Calculated properties

According to MACE-MPA-0+D3(BJ) (machine-learned potential), trigonal Ga$_{2}$In$_{2}$SSe$_{3}$ (space group No. 156) has a K$_{0}$ of 29 GPa.
When LaAlO3 (perovskite) is measured, the band gap is 5.6 eV (d-state bandgap). At the HSEsol level, rhombohedral lanthanum aluminate (space group No. 146) shows a computed bandgap of 5.47 eV.